the anatase phase of TiO2 ((001) film at -2% biaxial strain, space group I41/amd, the ideal anatase cell's axes a ≤ b, single domain at 0 K and fixed strain) was studied in r²SCAN+rVV10 with PBEsol's Born charges and ε∞ (remark: this method missed its lab check), where its effective out-of-plane k value over ±1 MV/cm equals 27.4, its out-of-plane induced polarization at 1 MV/cm equals 2.34 μC/cm² and its volumetric energy storage density (ESD) at 1 MV/cm applied across the film thickness equals 1.17 J/cm³.